amorphous InGaZnO4 surface with OH at an areal density of 6.9 nm⁻², Zn atom (in C2H5Zn; bonded to C, and to 2 O of the surface) of the adsorbed product of the step O-H* + ZnEt2 → O-ZnEt* + C2H6, coverage 0.86 per nm² / PBEsol ΔSCF on r2SCAN+rVV10 geometries (remark: its lab check passed, but had no case like this; one small patch, and a learned potential made the glass; the surface is metastable, as it has a lower form; its calibration, in a metal, may not carry over; the product may have lower forms) / core-level Zn 2p3/2 binding energy (from the vacuum level of the adsorbate-free surface, calibrated to one measured line): 1026.78 eV